Simulation summary

Crystal & Space group & System & Theory & Remark & Energy of substitution [eV] \\
\hline
Sc4As3Te & P63/mmc & Ni substituting for As (site 1 of 2), 1 in 18 & MACE-MPA-0 (machine-learned potential) & - & 3.21 \\
Pt2Ge & P31m & Pb substituting for Pt (11-fold site), 1 in 18 & SCAN+rVV10 & doubtful: it includes the strain energy of another functional's geometry & 1.64 \\
Cd$_3$SbClI$_2$ & No. 6 & substitutional Te impurity at the I site (2-fold site), site fraction 1/8 & r2SCAN+D4 & doubtful: it includes the strain energy of another functional's geometry & 1.61 \\
SrTiF$_5$ & No. 15 & substitutional Zr impurity at the Ti site, site fraction 1/4 & r2SCAN+rVV10 & doubtful: it includes the strain energy of another functional's geometry & 0.02 \\
Pt8Ga & I4/mmm & Ni substituting for Pt (next to 2 Ga and 10 Pt), 1 in 24 & SevenNet-l3i5 (machine-learned potential) & - & 0.01 \\
Ag2CuPS4 & I-4 & Ge substituting for P, 1 in 4 & DFT (LDA) & doubtful: it includes the strain energy of another functional's geometry & 0.05 \\
Ge$_5$Si$_2$C$_9$ & No. 1 & substitutional Sb impurity at the Ge site (site 2 of 5), site fraction 1/15 & vdW-DF3-opt1 & doubtful: it includes the strain energy of another functional's geometry & 1.49 \\
TaSn$_4$S$_7$Se$_3$ & No. 156 & substitutional Ga impurity at the Sn site (site 3 of 4), site fraction 1/12 & PET-MAD-S 1.6 (machine-learned potential) & doubtful: it includes the strain energy of another functional's geometry & 0.38 \\